Formula; Space group; System; experiment; Method; Result
Cd2SeTe; P3m1; -; -; Stillinger-Weber (force field); "VRH shear modulus G 24.31 GPa; E_Hill 62.29 GPa; second-order elastic constant C11 80.79 GPa; second-order elastic constant C12 32.24 GPa; second-order elastic constant C13 28.69 GPa; second-order elastic constant C33 86.10 GPa"
ScGaB2N4; Cm; -; -; DFT (PBEsol); "mass density 4.431 g/cm^3; nearest-neighbor distance averaged over all atoms 1.681 angstrom; cell length a 10.48 angstrom; unit-cell edge length b 2.925 angstrom; unit-cell edge length c 5.365 angstrom; ∠(a, c) of the conventional cell 118.8 degrees"
α-tin monosulfide; -; +1% axial strain along [001] at fixed cross-section; unstrained SnS (orthorhombic, Pnma): hole mass = 0.95 m_e (density-of-states); revPBE; direction-averaged hole mass m_h (harmonic mean) 0.317 m_0
CeOSe; F-43m; -; -; DFT (PBE); mean atomic volume 22.1 A^3/atom